First-principles data

YRu2Ge2 (0 0 1) (I4/mmm, No. 139); r²SCAN; workfunction: 2.6 eV
RbHg3Te (P-6m2, No. 187); r²SCAN; calculated density: 7.59 g/cm3; cohesive energy: 1.16 eV per atom; DOS at the Fermi level: 0.42 per eV per atom
CoFeF6 (Imma, No. 74); r²SCAN+U; mean atomic volume: 17 Å^3/atom
KFeO2 (Pna21); PBE+U; computed VBM–CBM gap: 3.0 eV